DFT results

Mn2CuC [R-3m]
functional: DFT-r2SCAN
net spin moment: 1.38 μB per atom